DFT results

## dehydrated amorphous SiO2 with strained, exposed Si sites and 1.4 free OH/nm², surface Si atom (bonded to 3 O, and to O of the adsorbate; 1.0 Å below the adsorbate-free surface's top heavy atom) beside reacted EtCOOH (split into C3H5O2 (on Si) and H (on O)), surface coverage 0.69 nm⁻²
r2SCAN on r2SCAN+rVV10 geometries results
remark: one small patch, and a learned potential made the glass; the surface is metastable, as it has a lower form; other products may be lower
ground-state Bader charge of Si: 3.22 e
Q_Bader of Si (final state, incl. core-hole charge): 3.45 e